Computed values

Task: estimate the hybrid DFT (HSE06) result for Hg1 Mg1 Se2 [#160].
Answer: computed bandgap 1.12 eV

Task: estimate the HSE06+BSE result for F1 H3 K2 Mg1 [#71].
Answer: binding energy of the lowest Q = 0 exciton 0.847 eV, EX (lowest bright state) 4.169 eV and refractive index at λ = 589 nm from the Bethe–Salpeter equation 1.877

Q: What does DD-r2SCANH give for K2 O3 Te1 [#150]?
A: The computed direct band gap is 6.699 eV.

Q: What does DFT (PBEsol) give for Nb3 Rh1 [#223]?
A: The room-temperature resistivity is 50.2 μΩ·cm.